alpha-cristobalite GeO2 (P41212), O vacancy | r²SCAN with HSE06 band edges | transition level ε(0/2+) measured from the VBM 1.78 eV | transition level ε(0/2+) measured down from the CBM 3.67 eV | transition level ε(-/0) measured from the VBM 5.36 eV | transition level ε(-/0) measured down from the CBM 0.09 eV
Tl3VSe4 (No. 217), point defect Tl_Se | r²SCAN+rVV10 with HSE06 band edges | transition level ε(+/2+) measured from the VBM 1.08 eV | transition level ε(+/2+) measured down from the CBM 1.22 eV | transition level ε(0/+) measured from the VBM 2.04 eV | transition level ε(0/+) measured down from the CBM 0.26 eV